{"formula": "tungsten", "case": "platinum–vacancy pair moving on the tungsten sublattice, path: the lowest for long-range travel", "xc": "r2SCAN", "remark": "the same calculation in PBEsol missed its lab check", "lowest principal value of the migration dipole tensor, P_saddle − ⟨P_ground⟩ with the ground state averaged over its orientations (positive when it dilates the lattice) [eV]": -3.6, "intermediate principal component of the activation elastic dipole, saddle point minus orientation-averaged ground state (positive if it expands the crystal) [eV]": 3.9, "ΔP_max, largest principal elastic dipole of the transition state after subtracting the orientation-averaged ground-state dipole (positive for dilatation of the crystal) [eV]": 6.4}
{"formula": "low-density amorphous InGaZnO4 (5.53 g/cm³)", "case": "O atom (of those within 4 Å) whose 1s level changes most at an O vacancy (charge 0)", "xc": "r2SCAN with a full core hole", "remark": "such values missed their lab check; a learned potential made the glass; some sites may ionize in a larger cell; some sites include a lasting rearrangement of the glass", "O K-edge absorption centroid shift relative to the same atom without the defect, averaged over the 4 sites coordinated by 1 In and 2 Ga [eV]": 0.04, "shift of the O K-edge absorption centroid relative to the same atom without the defect, mean over the 7 sites bonded to 1 In, 1 Ga and 1 Zn [eV]": 0.00}
{"formula": "amorphous HfO2 with 6.7 F per nm²", "case": "surface Hf atom (bonded to 5 O and F, and to C of the adsorbate; 3.3 Å below the adsorbate-free surface's top heavy atom) beside intact adsorbed InMe3, coverage 0.84 per nm²", "xc": "PBEsol ΔSCF on r2SCAN+rVV10 geometries", "remark": "its lab check passed, but had no case like this; one small patch, and a learned potential made the glass; the surface is metastable, as it has a lower form; less sure for a transition metal in a compound", "Hf 4f7/2 core-level shift with respect to the substrate line [eV]": 0.67}
{"formula": "ZrC", "sg": "Fm-3m", "case": "Pd on Zr's site, rich limits set by the pure elements or spontaneous vacancies, ignoring other compounds", "xc": "PBEsol on r2SCAN geometries", "remark": "not checked against measurements", "dissolution energy of Pd from bulk Pd (Zr-rich) [eV]": 4.48, "dissolution energy of Pd from bulk Pd (C-rich) [eV]": 3.51}
{"formula": "am-Ga2O3", "case": "Ga atom (with a share of the trapped electrons; neighbours O at 1.81, 1.92 and 1.95 Å; nearest metal Ga at 2.45 Å; 4.79 Å from the defect) at interstitial H (charge -1; as a hydroxyl; nearest metals Ga at 2.4 Å, Ga at 2.5 Å, Ga at 2.7 Å, Ga at 2.9 Å and Ga at 3.2 Å)", "xc": "r2SCAN ΔSCF", "remark": "not checked against measurements; a learned potential made the glass; metals trap two of the electrons; includes a lasting rearrangement of the glass; without the cell's charged background, about 0.2 eV higher per unit of positive charge", "Ga 2p binding energy relative to the average for gallium in the defect-free film [eV]": -0.87}
{"formula": "HZO", "sg": "Pc", "case": "interstitial hydrogen atom adjacent to gallium on the hafnium site, polar orthorhombic phase, Hf and Zr in alternate (001) planes, charge -1, spin 1/2, about C1 symmetry, nucleus: O with 1 Ga at 1.87 Å, 1 Hf at 2.08 Å and 1 Zr at 2.13 Å, 1.87 Å from the atom with the most spin", "xc": "PBEsol on HSE06 geometries", "remark": "this charge is never the stable one", "¹⁷O Fermi contact term [MHz]": -55.0, "anisotropic part b of the ¹⁷O hyperfine interaction (A∥ = a_iso + 2b) [MHz]": -8.92, "electric quadrupole interaction constant eQV_zz/h of O-17 [MHz]": -3.24, "spin-up minus spin-down electron count in the atom's Voronoi cell [electrons]": 0.059}
{"formula": "dissociation of gaseous SbCl2(NiPr2) into SbCl2 and NiPr2", "xc": "B2GP-PLYP-D3(BJ)//ωB97X-D3(BJ)", "remark": "not checked against measurements", "bond dissociation energy D_0 [eV]": 2.47}
{"formula": "Be_Ta substitutional defect in amorphous Ta4N", "case": "mean over sites", "xc": "RPBE on r2SCAN geometries", "remark": "not checked against measurements; a learned potential made the glass; sites were chosen for an easy hop of the host's atom", "E_m into a neighbouring V_Ta [eV]": 0.68}
{"formula": "SiH3Cl(ads) → SiH2Cl(ads) + H(ads) on Si-terminated NiSi2(111), PF3-precovered at 1.7 nm⁻²", "case": "1.15 nm² cell", "xc": "harmonic transition-state theory on r2SCAN+rVV10//rev-vdW-DF2", "remark": "the same calculation in rev-vdW-DF2 missed its lab check on clean surfaces' barriers", "base-10 logarithm of the forward reaction rate constant in s⁻¹ at 200 °C": 6.2, "base-10 logarithm of the forward reaction rate constant in s⁻¹ at 300 °C": 7.1, "base-10 logarithm of the forward reaction rate constant in s⁻¹ at 400 °C": 7.8, "log10(s_r) at 300 °C, with s_r the reactive sticking coefficient without blocking by the layer": -5.4}
{"formula": "MgO2Zn", "sg": "Pmc21", "case": "barium on the zinc site, an ordered alloy, with the pure elements as reservoirs", "xc": "r2SCAN with HSE06 band edges", "remark": "not converged with the cell's size; not checked against measurements", "defect formation energy at mid-gap [eV]": -0.51, "preferred defect charge q with the electron chemical potential at mid-gap [e]": 0.00}
{"formula": "Cl on O's site in amorphous Ga-Zn oxide (Ga:Zn = 5:1)", "case": "at an O site originally bonded to Ga at 1.79 Å, Ga at 1.88 Å, Ga at 1.91 Å, Fermi level at the conduction band minimum, against ½Cl2 and ½O2", "xc": "r2SCAN", "remark": "a learned potential made the glass; not checked against measurements; one site in one model", "energy required to form the defect in charge state +1 [eV]": 3.05}
{"formula": "gallium nitride", "case": "nitrogen vacancy adjacent to cadmium on the gallium site, charge +1, spin 1/2, about Cs symmetry, nucleus: Ga with 3 N at 1.89 Å, 3.24 Å from the atom with the most spin", "xc": "HSE06", "remark": "this charge is never the stable one; the isotropic part lacks core polarization", "isotropic hyperfine parameter a(⁶⁹Ga) [MHz]": -25.9, "dipolar hyperfine coupling T(⁶⁹Ga) (A∥ = A_iso + 2T) [MHz]": 19.3}
{"formula": "breakdown of Ru(CO)5* into Ru(CO)4* and CO* on an Ru(0001) surface carrying a preadsorbed O layer of 5.0 atoms per nm²", "case": "1.59 nm² cell", "xc": "rev-vdW-DF2", "remark": "this method missed its lab check on clean surfaces' barriers; a ligand is bound by another atom than usual; an adsorbed state may be short-lived", "E_a from the adsorbed reactant [eV]": 0.01}
{"formula": "step HCl* → Cl* + H* on the Al-terminated Al3Ta(110) surface with a Cl precoverage of 8.6 nm⁻²", "case": "1.4 nm² cell", "xc": "harmonic transition-state theory on r2SCAN+rVV10//rev-vdW-DF2", "remark": "the same calculation in rev-vdW-DF2 missed its lab check on clean surfaces' barriers; the layer has a lower arrangement that the search missed; the surface itself rearranges; may include a further rebuilding of the surface", "log10(s_r) at 300 °C, with s_r the reactive sticking coefficient without blocking by the layer": -6.2}
{"formula": "Ti3SiC2", "sg": "P63/mmc", "case": "Ir migration by the vacancy mechanism, on Si's site, paired with a vacancy of Si", "xc": "PBEsol on r2SCAN geometries", "remark": "not checked against measurements; activation energies built on it missed their lab check", "E_m in the (001) plane [eV]": 0.75, "highest saddle-point energy for solute jumps, relative to the most stable solute–vacancy pair [eV]": 0.34}
{"formula": "amorphous multicomponent oxide with In, Ga and Zn cations in a mole ratio of 3:1:1", "case": "O atom (bonded to 4 In; 2.41 Å from the defect) at an O vacancy with one H 3.4 Å away (charge -1; as H on metal; the missing O was bonded to 2 In, 1 Ga and 1 Zn; the metals nearest to the vacant site are In at 1.9 Å, In at 1.9 Å, In at 2.5 Å, Zn at 2.5 Å and Ga at 3.3 Å)", "xc": "HSE06 on r2SCAN geometries", "remark": "such values missed their lab check; a learned potential made the glass; metals trap two of the electrons, and in HSE06 such forms are almost never as stable as charge +1", "¹⁷O quadrupole coupling C_Q (eQV_zz/h) [MHz]": 1.70}
{"formula": "Pd_Ni in δ-Ni2Si(100) (Ni-terminated, 3.8 Å below the surface)", "case": "axes b < a < c", "xc": "r2SCAN+rVV10 on rescaled rev-vdW-DF2 geometries", "remark": "the same calculation in rev-vdW-DF2 missed its lab check on pure metals; the clean slab may be magnetic", "E_sub (Pd from Pd(s), Ni to FM Ni(s)) [eV]": 0.30}
{"formula": "amorphous In-Ga-Zn oxide (In:Ga:Zn = 2:1:2)", "case": "In atom (bonded to 5 O at 2.08 to 2.25 Å), defect-free, quenched sample 6", "xc": "HSE06 on r2SCAN geometries", "remark": "such values missed their lab check, which had only other elements; a learned potential made the glass", "¹¹⁵In quadrupole coupling C_Q (eQV_zz/h) [MHz]": 131}
{"formula": "β-Si3N4(0001) with 6.0 NH2 and 6.0 NH per nm²", "case": "band of the bend of NH bonded to two Si (the lower in wavenumber of 2 such; one mode per cell) at the reacting site before the step N-H* + Ru(EtCp)(dmpd) → N-Ru(EtCp)* + Hdmpd (dmpd = 2,4-dimethylpentadienyl), 1.5 nm² cell", "xc": "r2SCAN+rVV10", "remark": "such values missed their lab check in r2SCAN+rVV10; less sure, as it couples to atoms that were held", "harmonic vibrational wavenumber ν̃ [cm^-1]": 772}
{"formula": "Al7BN8", "sg": "Cm", "case": "bismuth on the aluminum site, an ordered alloy, on the 4b site with 4 N neighbours at a mean 1.88 Å, in the growth that favours it most, with chemical potentials relative to the elements of 0 eV for Bi and -2.23 eV for Al", "xc": "r2SCAN with HSE06 band edges", "remark": "the host itself is unstable; the chemical potentials are unsure; not checked against measurements", "formation energy (charge +2, Fermi level at VBM) [eV]": 1.24, "formation energy (charge +1, Fermi level at VBM) [eV]": 2.86, "formation energy (charge 0, Fermi level at VBM) [eV]": 4.97, "formation energy (charge -1, Fermi level at VBM) [eV]": 9.47, "formation energy (charge -2, Fermi level at VBM) [eV]": 14.20, "formation energy (charge -3, Fermi level at VBM) [eV]": 19.70}
{"formula": "B20 ruthenium monosilicide", "case": "interstitial silver atom, with the pure elements as reservoirs", "xc": "HSE06", "remark": "an unsure finite-size correction; a lower state may be missing; not checked against measurements", "defect formation energy at mid-gap [eV]": 7.19, "preferred defect charge q with the electron chemical potential at mid-gap [e]": 0.00, "formation energy (charge 0, Fermi level at VBM) [eV]": 7.19, "formation energy (charge -1, Fermi level at VBM) [eV]": 7.68}
{"formula": "structurally amorphous Ni54Al36N10", "case": "melt-quenched, begun with parallel moments, atoms at rest, two spin channels in parallel", "xc": "LDA + Kubo-Greenwood on PBEsol geometries", "remark": "the same calculation in PBEsol missed its lab check on glasses; spin mixing could raise it; a learned potential made the glass", "residual electrical resistivity ρ_res [micro-ohm cm]": 145}
{"formula": "α-cristobalite SiO2(101) with 4.9 single silanols per nm²", "case": "N atom (in a molecule with no bond to the surface; bonded to 2 H and C; accepting an H bond from O, donating an H bond to O) of intact adsorbed tBuNH2, coverage 0.61 per nm²", "xc": "r2SCAN+rVV10", "internuclear distance of the nitrogen-hydrogen bond [Å]": 1.02, "internuclear distance of the nitrogen-carbon bond [Å]": 1.49, "H-to-acceptor distance in the hydrogen bond received from oxygen [Å]": 1.53, "H···O distance as donor D in D–H···O [Å]": 2.21, "height above the topmost non-hydrogen atom of the adsorbate-free surface [Å]": 1.5}
{"formula": "electron-impact ion-pair formation from gas-phase PCl2(NiPr2) yielding PCl2⁻ and rearranged NiPr2⁺", "xc": "PBE0-D3(BJ)//ωB97X-D3(BJ)", "remark": "not checked against measurements", "thermochemical reaction threshold ΔE(0 K) [eV]": 6.12}
{"formula": "zircon-type hafnium silicate", "case": "nitrogen on the oxygen site, net spin 0 μB at charge +5 and 1 μB at charge +4, in a metastable form at charge +4", "xc": "HISS", "remark": "it has rearranged away from the named sites; the same atoms are lower as another defect; an unsure charge correction; this method missed its lab check", "transition level ε(+4/+5) measured from the VBM [eV]": 2.46, "transition level ε(+4/+5) measured down from the CBM [eV]": 5.75}
{"formula": "4H-silicon carbide", "case": "scandium on the silicon site adjacent to sulfur on the carbon site, in its lowest form at each charge", "xc": "HSE06", "remark": "not checked against measurements", "formation enthalpy change ΔH_f of the defect (q = +1, E_F = E_VBM) at -1.5% hydrostatic volumetric strain [meV]": 393, "formation enthalpy change ΔH_f of the defect (q = +1, E_F = E_VBM) at +1.5% hydrostatic volumetric strain [meV]": -384, "change in defect formation energy at -2% biaxial strain in the (001) plane for charge state +1, with the Fermi level at the VBM [meV]": 1356, "change in defect formation energy at +2% biaxial strain in the (001) plane for charge state +1, with the Fermi level at the VBM [meV]": -1123, "change in defect formation energy at -1% strain under uniaxial stress along [100], charge state +1, Fermi level at the VBM [meV]": 310, "change in defect formation energy at +1% strain under uniaxial stress along [100], charge state +1, Fermi level at the VBM [meV]": -215}
{"formula": "gas-phase protolytic ligand exchange between NbBr5 and (CH3)3CNH2 forming Nb((CH3)3CNH)Br4 and HBr", "xc": "ωB97M-V//ωB97X-D3(BJ)", "remark": "this method missed its lab check on activation energies", "activation enthalpy at 298 K relative to the separated reactants on the singlet surface [kJ/mol]": 32.7}
{"formula": "tetragonal strontium titanate", "case": "osmium on the titanium site, net spin 2 μB at charge +2 and 3 μB at charge +1", "xc": "HSE06", "remark": "depends on the cell's size; may include a distortion of the host itself; such energies were too low in their lab check", "photon energy of vertical emission on electron capture at charge +2, if radiative [eV]": 1.15, "vertical electron photoionization energy of the defect in charge state +1 [eV]": 2.94, "photon energy of vertical emission on hole capture at charge +1, if radiative [eV]": 0.41, "vertical optical ionization energy, hole to the valence band, initial charge state +2 [eV]": 2.20}
{"formula": "Cl_Se–V_Se complex with both defects in the same Se plane of free-standing monolayer 2H-MoSe2", "xc": "HSE06", "remark": "a lower bound, as the guest's own compounds aren't counted; not checked against measurements", "formation energy of the neutral defect under Mo-rich conditions, with μ_Cl referenced to Cl2 gas [eV]": 0.98, "formation energy of the neutral defect under Se-rich conditions, with μ_Cl referenced to Cl2 gas [eV]": 3.29}
{"formula": "wurtzite AlN", "sg": "P63mc", "case": "O on N's site, net spin 1 μB at charge 0 and 0 μB at charge -1", "xc": "r2SCAN", "remark": "one charge is never the lowest (negative U); such energies were too low in their lab check", "vertical electron photoionization energy of the defect in charge state -1 [eV]": 1.92, "photon energy of vertical emission on hole capture at charge -1, if radiative [eV]": 2.99}
{"formula": "sixth intermediate in the aqueous cleavage of the Si-N bond of Si(NH2)2(OH)-N(SiH3)2 (a cluster model of silicon nitride) by HF with H3PO4", "case": "3 further explicit waters, etchant at 1 mol/L, its parts already together, associative path; at this point: adduct", "xc": "ωB97M-V/SMD//B3LYP-D4", "Wiberg bond index of the Si–N bond to the leaving group": 0.43, "IAO charge on the central Si atom [e]": 1.80, "IAO-derived partial atomic charge on the N being displaced [e]": -1.09, "Si-F Wiberg bond order (new bond)": 0.49}
{"formula": "the reaction SiI2N(CH3)2* → SiIN(CH3)2* + I* on Si-terminated ZrSi2(021) (axes c < a < b)", "xc": "rev-vdW-DF2", "remark": "not checked against measurements", "reaction energy E_rxn, non-interacting separate adsorbates [eV]": -0.84}